Crystal; Space group; Functional; Result
tetragonal HgTa₂O₆; P4₂/mnm, #136; HSE06; calculated bandgap 3.95 eV
monoclinic strontium hydroxide bromide; C2/m, #12; r²SCAN; atomic volume 20.8 Å3/atom
hexagonal HfMoSi; P6̄2m, #189; r²SCAN; "maximum magnetic moment on an individual atom 0.39 μB; μ_0M_s 0.14 T; absolute DOS spin polarization at EF 29 %; energy advantage of parallel spin alignment over the best alternative arrangement 7 meV per magnetic atom"
LiTaWO6; R3; r²SCAN; r2SCAN high-frequency relative permittivity 3.94